Simulation summary

ScGaS3 (scandium gallium sulfide) (No. 159)
functional: r2SCAN+rVV10
volume: 22 Å³/atom

Zr12Si8SeS3 (No. 11)
functional: DFT-r2SCAN
volume: 18 Å³/atom